Task: estimate the rev-vdW-DF2 result for CH on the Al/Rh-terminated (110) surface of RhAl at an initial Al(CH3) coverage of 5.9 nm⁻² (supercell area of 1.01 nm²) (remark: an adsorbed state may be short-lived).
Answer: minimum adsorbate–surface C–Al distance 1.91 Å, minimum adsorbate–surface C–Rh distance 2.15 Å and length of the C–H bond in the adsorbed state 1.10 Å

Q: What does DFT-PBEsol give for the polar Pca2₁ phase of Hf0.5Zr0.5O2 with 6.25 cat.% Tb and compensating vacancies on 1.56% of O sites (zero stress, single Hf15Zr15Tb2O63 SQS, lowest-energy unconstrained switching path found, 32 f.u. reversed) (remark: not checked against measurements)?
A: The barrier height for polarization switching is 39.1 meV per formula unit.

Task: estimate the HSE06 on r2SCAN geometries result for monoclinic β-Ga2O3 (C2/m) with 4.17% of the Ga atoms replaced by Mn (1.6×10²¹ cm⁻³) (neutral dopant in a periodic supercell, site coordinated by 6 O, undoped r2SCAN lattice parameters, Cs site symmetry, without SOC) (remark: not checked against measurements; another form is close in energy, and other methods may prefer it).
Answer: mean energy of the third-lowest minority-spin Mn d level in the conduction band (above the valence band edge) 7.29 eV, bottom of the third-lowest minority-spin Mn d level in the conduction band (above the valence band edge) 7.04 eV, top of the third-lowest minority-spin Mn d level in the conduction band (above the valence band edge) 7.40 eV, filling of the third-lowest minority-spin Mn d level in the conduction band 0.0 % and share on Mn of the third-lowest minority-spin Mn d level in the conduction band 66 %

Q: What does rev-vdW-DF2 give for an ordered monolayer of the phosphonic acid C8H19O3P (R-PO(OH)2 → RPO3H* + H*, R = octyl, H* on a surface anion) on bare tetragonal SrTiO3(001), SrO-ended (remark: this kind of calculation missed its lab check; at one density or more, protons moved, so the layer isn't quite the equation's product; at one density or more, includes a rearrangement of the surface)?
A: The optimal packing density among 2.2, 3.3 and 4.95 (lowest energy per molecule) is 2.20 molecules/nm².

Task: estimate the r2SCAN+rVV10//rev-vdW-DF2 result for the reaction CH3CH(CH3)N* → CH3C(CH3)N* + H* on Al/Cu-terminated θ-CuAl2(101) (remark: not checked against measurements).
Answer: reaction energy with each species adsorbed separately 0.26 eV

Task: estimate the hybrid DFT (HSE06) result for the oxygen–titanium complex (O_i–Ti_Si) in 4H-silicon carbide (most favourable atomic arrangement for each defect charge) (remark: not checked against measurements).
Answer: charge-state transition level (0/2-) referenced to the VBM 2.58 eV, pressure coefficient of the energy separation from the VBM up to the (0/-2) level 0 meV/GPa and pressure derivative of the (0/-2) level depth below the conduction-band minimum 2 meV/GPa

Task: estimate the DFT (r2SCAN) result for interstitial H near the interface of amorphous ZrO2 on amorphous Al2O3 (0.3 Å into the amorphous Al2O3 from interface 2, bonded to 1 O at charge +1, bonded to 2 Zr at charge -1) (remark: one site in one model; a metastable level in HSE06; the H stays a proton, with its electrons on the stack's own atoms; the same calculation in HSE06 missed its lab check).
Answer: trap energy ET − EV for the 0/-1 transition, with respect to the a-ZrO2 valence band 1.28 eV

Q: What does DFT (r2SCAN) give for InAs (space group F-43m) doped with 5.6×10²⁰ cm⁻³ Al occupying 3.12% of the In sublattice (periodically arranged neutral impurities, cell dimensions from r2SCAN+rVV10 for the undoped crystal, no spin-orbit interaction) (remark: not checked against measurements)?
A: The ratio of doped to pristine conduction band velocity where EF would lie with one electron per dopant, corrected for the array's zone folding is 0.99, the spectral weight of the unfolded conduction band at the level corresponding to one electron per dopant is 98 %, the Al character of the CB (at EF for 1 e⁻ per dopant) is 0.9 % and the projected weight of the undoped conduction band on the atom to be replaced, at the level one electron per dopant would reach is 2.0 %.